DFT results

| Formula | Symmetry | System | Theory | Result |
|---|---|---|---|---|
| wurtzite zinc(II) oxide | No. 186 | K substitutional on Zn, defect charge of -1 | HSE | d(K–O) for the 3 closest O atoms 2.38 Å; radial force constant k_r between K and each of its 3 nearest O neighbours 4.6 eV/Å²; separation between potassium and its 4th closest neighboring oxygen atom 2.44 Å; K–O stretching force constant for the 4th nearest O atom 3.7 eV/Å² |
| beta-Ga2O3 | C2/m | K on Ga's site, octahedral Ga site, charge -2 | r²SCAN | K–O distance (5th to 6th nearest O atoms) 2.49 Å; k_stretch(K–O) for the 5th–6th nearest O 2.9 eV/Å² |